Formula, System, Method, Remark, Result
Rh(C₂H₅)Cl₂ on Rh(111), -, optB88-vdW//rev-vdW-DF2, the same calculation in rev-vdW-DF2 missed its lab check, "formation energy (against Rh(s), CH4(g), HCl(g) and H2(g)) -0.40 eV"
InAs (F-43m) with Zn on 3.12% of the In sites (5.6×10²⁰ cm⁻³), "periodic array of neutral dopants, at the undoped r2SCAN+rVV10 lattice, no spin-orbit coupling", TASK on r²SCAN geometries, the same calculation in HSE06 missed its lab check, calculated change in the band gap (undoped host with as many holes in jellium) 0.012 eV; rise of the absorption edge (undoped host with as many holes in jellium) 0.376 eV; optical effective mass (undoped host with as many holes in jellium) 0.462 m_e; unscreened plasma energy (undoped host with as many holes in jellium) 1.29 eV